{"compound": "m-HfO2 (001) slab in vacuum (P21/c, 6 cation layers)", "system": "2×1 in-plane supercell, bare slab, 2 Lu replacing Hf plus 1 O vacancy in a 53 Å² cell, dopants in the topmost cation layer", "method": "PBEsol on r2SCAN+rVV10 geometries", "remark": "the same calculation in r2SCAN+rVV10 missed its lab check", "segregation energy of Lu from the film's middle, negative if favorable [eV per Lu]": -0.847}